Q: What does PBEsol, with HSE06's band energies give for LuBiO3 in R3c (remark: not converged)?
A: The momentum relaxation time of electrons is 12 fs, the electron mobility from full matrix elements, along the best axis is 21 cm²/(V s), the electron mobility in the basal plane, where the crystal is tetragonal, trigonal or hexagonal is 21 cm²/(V s) and the electron mobility along c is 21 cm²/(V s).

Task: estimate the PBEsol, with HSE06's band energies result for Ca2PI in R-3m (remark: not converged).
Answer: momentum relaxation time of electrons 15 fs, electron mobility from full matrix elements, along the best axis 59 cm²/(V s), electron mobility in the basal plane, where the crystal is tetragonal, trigonal or hexagonal 59 cm²/(V s), weighted electron mobility, the mobility times the density-of-states mass to the power 3/2 66 cm²/(V s) and electron mobility along c, where the crystal is tetragonal, trigonal or hexagonal 53 cm²/(V s)

Q: What does PBEsol, with HSE06's band energies give for HgCaO2 in R-3m (remark: not converged)?
A: The momentum relaxation time of electrons is 19 fs, the electron mobility from full matrix elements, along the best axis is 68 cm²/(V s), the electron mobility in the basal plane, where the crystal is tetragonal, trigonal or hexagonal is 68 cm²/(V s), the weighted electron mobility, the mobility times the density-of-states mass to the power 3/2 is 180 cm²/(V s) and the electron mobility along c, where the crystal is tetragonal, trigonal or hexagonal is 14 cm²/(V s).

Q: What does PBEsol, with HSE06's band energies give for Ag2Cu2TiS4 in I-42m?
A: The momentum relaxation time of electrons is 33 fs, the size of the Seebeck coefficient with 10¹⁸ electrons per cm³, by that model is 570 μV/K, the electrons' density-of-states mass on HSE06's bands is 2.55 mₑ, the size of the Seebeck coefficient with 10¹⁸ holes per cm³, by that model is 560 μV/K, the holes' density-of-states mass on HSE06's bands is 2.37 mₑ and the electron mobility in the basal plane, where the crystal is tetragonal, trigonal or hexagonal is 48 cm²/(V s).